1. CoZnSiO4 in Imma, -1% biaxial strain in the (100) plane: DFT (PBEsol) lattice constant a 5.658 Å, lattice constant b 5.702 Å, lattice constant c 8.330 Å, density 5.348 g/cm³, mean distance to the nearest neighbour 1.845 Å, shortest distance from Co to its first shell of neighbours 1.927 Å